Calculated properties

crystal; symmetry; system; functional; remark; result
SrHCl; P4/nmm, #129; negative charge carriers (e⁻); r²SCAN with spin–orbit coupling; -; "highest power factor normalised by the relaxation time at 300 K 3.2 ×10¹⁰ W/(m K² s); highest power factor normalised by the relaxation time at 600 K 8.9 ×10¹⁰ W/(m K² s); highest power factor normalised by the relaxation time at 900 K 16 ×10¹⁰ W/(m K² s)"
LaZnSbO; P4/nmm, #129; -; HSE06; -; "ε_inf 9.65; refractive index (RI) 3.11; birefringence 0.476; R (below E_g) 0.263; α_el 15.2 Å³ per formula unit"
Ba2NiRhO6; Fm-3m; -; r²SCAN+U; -; atomic volume 12.9 Å3/atom
Sc2GeO5; C2/c, #15; T/K = 300; r2SCAN; -; "heat-carrier mean free path (median) 82 nm; v_median of heat-carrying phonons 3.7 km s⁻¹; κ-weighted median phonon relaxation time 18 ps"
K2SnAs2S6; P-3, #147; -; r²SCAN with spin–orbit coupling; -; intrinsic Seebeck coefficient at 900 K -495 uV/K
NiAl2Cl8; C2/c, #15; -; r²SCAN+U+rVV10; -; E_f -1.54 eV atom⁻¹
NaInO2; R-3m, #166; T/K = 600; r2SCAN; -; "heat-carrier mean free path (median) 12 nm; v_median of heat-carrying phonons 3.3 km s⁻¹; κ-weighted median phonon relaxation time 3.4 ps"
In2WO4; P-3m1, #164; -; r²SCAN+U; has imaginary modes; "ε_inf 4.98; refractive index (RI) 2.23; birefringence 0.121; R (below E_g) 0.145; α_el 18.4 Å³ per formula unit; maximum polar LO phonon wavenumber 933 cm-1"